First-principles data

We ran r2SCAN on a Zn atom (bonded to 4 O; 2.83 Å from the defect) at an O vacancy (charge +2; the missing O was bonded to 1 In, 1 Ga and 2 Zn; nearest metals Ga at 2.4 Å, In at 2.5 Å, Zn at 2.5 Å, Zn at 2.8 Å and Ga at 3.2 Å) in amorphous InGaZnO4 of low density (5.53 g/cm³) (remark: such values missed their lab check; a learned potential made the glass) and found that its quadrupole coupling C_Q of ⁶⁷Zn is -26.2 MHz and its field-gradient asymmetry η is 0.23.